Computed values

| crystal | space group | case | functional | remark | result |
|---|---|---|---|---|---|
| the gas-phase reaction [Sn(NEtMe)2]2 → 2 Sn(NEtMe)2 | - | - | r2SCAN-D4//PBE0-D3(BJ) | not checked against measurements | ΔH_298K of dissociation 116.9 kJ mol⁻¹ |
| monolayer H-terminated Si(111) (one H per top Si atom) after uptake of a further 5.2 H atoms per nm² | - | surface area of 1.15 nm² per cell | r2SCAN+rVV10 | a rebuilt layer, which a real surface needn't reach; from a provisional projection | ICOHP_avg,before of retained Si–Si back bonds for surface Si that ends up bonded to 1 added H -5.54 eV; mean ICOHP per intact Si–Si back bond in the modified surface, surface Si carrying 1 added H -5.60 eV |
| reaction HiPr-amd* → iPr-amd* + H* on Cu(111) | - | HiPr-amd: N,N'-diisopropylacetamidine, iPr-amd: N,N'-diisopropylacetamidinate | rev-vdW-DF2 | this method missed its lab check | intrinsic activation energy of the surface step, from the adsorbed reactant 0.94 eV; ETS relative to the gas-phase reactant -0.13 eV |
| rhombohedral LiTaO3 | R3c | LiNbO3 prototype, fully relaxed shear in the (11-20)[1-100] slip system | DFT-r2SCAN | - | τ_true at shear strain γ = 1.4% 1.31 GPa; τ_true at shear strain γ = 3.5% 3.31 GPa; τ_true at shear strain γ = 7% 6.37 GPa; τ_true at shear strain γ = 10.5% 9.06 GPa; τ_true at shear strain γ = 14% 11.0 GPa |
| bond-breaking step NH3* → NH2* + hydrogen adatom on ruthenium (0001) with a preadsorbed CH2CHCHCH2 density of 2.0 nm⁻² | - | in-plane cell area 1.02 nm² | harmonic transition-state theory on optB88-vdW//rev-vdW-DF2 | the same calculation in rev-vdW-DF2 missed its lab check on clean surfaces' barriers | lg(k_fwd/s⁻¹) at 200 °C 3.3; lg(k_fwd/s⁻¹) at 300 °C 5.0; lg(k_fwd/s⁻¹) at 400 °C 6.2; log10 kb (s⁻¹ per site, unit coverages) at 300 °C 1.7 |
| amorphous InGaZnO4 (cooled at 3 K/ps) | - | Ga atom (neighbours O at 1.83, 1.91, 1.91, 1.99 and 2.13 Å; H at 2.13 Å; nearest metal Ga at 2.89 Å; 2.13 Å from the defect) at interstitial H (charge 0; as H on metal; nearest metals In at 2.0 Å, Ga at 2.1 Å, Ga at 2.7 Å, Ga at 2.7 Å and In at 2.8 Å) | DFT-r2SCAN | a learned potential made the glass; the structure isn't a minimum in HSE06; this method's Ga and In couplings were 30 to 70% too small in two measured radicals; the isotropic part lacks core polarization; this form is never the stable one in HSE06 | Ga-69 isotropic HFCC -79.1 MHz; ⁶⁹Ga hyperfine tensor eigenvalue closest to zero -74.4 MHz; principal ⁶⁹Ga hyperfine coupling constant of intermediate magnitude -81.3 MHz; principal value of A(⁶⁹Ga) with the largest magnitude -81.6 MHz |
| monoclinic ZrO2 (P21/c) containing Mo substituents at 6.25% of cation sites, with charge neutrality kept by cation vacancies at 3.12% of cation sites | - | fully relaxed, single Zr29Mo2O64 SQS | DFT-HSE06 | not checked against measurements | calculated band-gap energy (counting any defect levels) 3.43 eV |
| sinoite (Si2ON2) | - | aluminum at an interstitial site (Al(i)) | r2SCAN with HSE06 band edges | a lower state may be missing; the guest may have taken a host atom's site; such peaks were too low in GaN | photoluminescence peak energy for radiative recombination of a valence-band hole with the defect in charge state 0 2.42 eV |
| gas-phase reaction Al(CH3CH(CH2)CH3)2Cl → Al(CH3CH(CH2)CH3)2 + Cl | - | - | ωB97M(2)//PBE0-D3(BJ) | not checked against measurements | enthalpy change for the reaction at 298 K 516.0 kJ mol⁻¹ |
| amorphous SiO2 with 4.1 OH per nm², carrying the product of O-H* + Ru(EtCp)(dmpd) → O-Ru(EtCp)* + Hdmpd | - | reaction Ru(EtCp)* + H2 → RuH* + EtCpH, 1.45 nm² cell, gas at 10 Pa | transition-state theory on ωB97M-V//r2SCAN+rVV10 | not checked against measurements; a structure isn't fully relaxed; one patch of a glass that a learned potential made; the precursor's own reaction is doubtful; the product can fall back, so it assumes a further step that takes 1 s; the reference surface isn't in its lowest form; the reference surface relaxed to a lower form; the saddle may be that of another motion; the slab has a lower form; with estimated vibrations | log10 of net reaction events per site per second at 150 °C, disregarding competing reactions -14.5; log10 of net reaction events per site per second at 250 °C, disregarding competing reactions -13.8; log10 of net reaction events per site per second at 350 °C, disregarding competing reactions -13.5; log10 of net reaction events per site per second at 450 °C, disregarding competing reactions -13.3 |
| the gas-phase dissociation GaEt2Cl → GaEt2 + Cl | - | - | PBE0-D3(BJ)//ωB97X-D3(BJ) | not checked against measurements | bond dissociation energy at 0 K 4.66 eV |
| M-phase (P21/c) ZrO2 (011) film with 8 layers of metal ions and vacuum on both sides | - | pristine surface | HSE06 on r2SCAN+rVV10 geometries | not checked against measurements | surface energy per unit area (mean of both faces) 1.49 J/m²; excess energy over the monoclinic bulk crystal (space group P21/c) 439.8 meV per cation; magnitude of the vacuum-level offset between the two faces 0.00 eV |